Calculated properties

When NH3-promoted aqueous hydrolysis of the Si-O bond at Si(OH)2-O in the SiO2 ring model Si(OH)2O(SiH2O)3 (3 further explicit waters, etchant at 1 mol/L, associative path) is calculated with LC-ωPBE-D3(BJ)/SMD//B3LYP-D4 (remark: this method missed its lab check), the ΔG of the reactant complex vs. separated reactants (25 °C) is 8.7 kJ mol⁻¹, the ΔG‡(TS1) vs. separated reactants (Si–O formation + H transfer, 25 °C) is 49.7 kJ mol⁻¹, the Gibbs energy of the addition intermediate at 25 °C measured from the isolated reactants is 37.2 kJ mol⁻¹, the Gibbs free energy of TS2 (Si–O bond cleavage) relative to the separated reactants at 25 °C is 61.4 kJ mol⁻¹ and the G_rel of the product complex (25 °C, reference: infinitely separated reactants) is 12.3 kJ mol⁻¹.
We ran harmonic transition-state theory on r2SCAN+rVV10//rev-vdW-DF2 on the reaction Ru(dmbd)(CO)3* → Ru(dmbd)(CO)2* + CO* on Ru(0001) precovered with 7.5 NH per nm² (1.59 nm² cell, dmbd: 2,3-dimethylbutadiene) (remark: the same calculation in rev-vdW-DF2 missed its lab check on clean surfaces' barriers; a ligand is bound by another atom than usual; the layer has a lower arrangement that the search missed; may be too fast, as any rise to the separated fragments isn't counted) and found that its log10 k_fwd (s⁻¹) at 200 °C is 12.1, its log10 k_fwd (s⁻¹) at 300 °C is 12.4 and its log10 k_fwd (s⁻¹) at 400 °C is 12.7.
When the etch step (*Ge)2GeI2 → the surface without it + GeI2(g) (GeI2 leaving; once the site has reacted with 1 HI) on dimerized Ge(100)-(2×1) with one terminal Ge-H bond per dimer atom (1.28 nm² cell) is calculated with transition-state theory on r2SCAN+rVV10 (remark: this method missed its lab check on barriers; the products lie above the transition state; the saddle may be that of another motion), the log10 of the barrier-crossing rate constant in s⁻¹ at 25 °C is -15.0, the log10 of the barrier-crossing rate constant in s⁻¹ at 250 °C is -2.5 and the log10 of the barrier-crossing rate constant in s⁻¹ at 600 °C is 4.2.
When the aqueous-phase reaction of Al(OH)2(OAlCl2(H2O))(H2O) with HF to give AlFCl2(H2O) and Al(OH)3(H2O) (undissociated molecules at 1 mol/L in pure water, no explicit solvent) is calculated with DLPNO-CCSD(T)/CBS//B3LYP-D4 plus ωB97M-V/SMD solvation (remark: checked against only a few measurements; the continuum hydrates HF too weakly), the change in Gibbs energy on reaction at 25 °C is -15.3 kJ mol⁻¹.